Calculated properties

- clean (10-10) surface of β-Si3N4, O atom (in C5H7O2; bonded to C, and to Si of the surface; one of 2 alike) of reacted acetylacetone (enol) (split into C5H7O2 (on Si) and H (on N)), coverage = 0.76/nm2: r2SCAN+rVV10 (remark: other products may be lower) d(O–C) 1.31 Å, bond length between adsorbate O and surface Si 1.71 Å, height relative to the topmost heavy atom of the surface before adsorption 2.0 Å
- F/a-Al2O3 at 7.2 F atoms nm⁻², O atom (bonded to C, and to Al of the surface) of intact adsorbed CO2, coverage = 0.90/nm2: r2SCAN+rVV10 (remark: one small patch, and a learned potential made the glass; the surface is metastable, as it has a lower form) d(O–C) 1.18 Å, bond length between adsorbate O and surface Al 2.10 Å, height relative to the topmost heavy atom of the surface before adsorption 0.2 Å